Calculated properties

At the PBEsol level, Nb2FeC in P63/mmc (remark: the magnetic order is undecided) shows a magnetic moment per atom of 0.00 μB per atom.

At the r2SCAN level, Ti3PbN in Pm-3m shows a magnetic moment per atom of 0.63 μB per atom.

According to HSE06, TcMnO$_3$ in R32, #155 has a magnetic moment per atom of 0.00 μB per atom.

According to r2SCAN, CaSi$_2$O$_5$ in Pbam, #55 has a magnetic moment per atom of 0.00 μB per atom.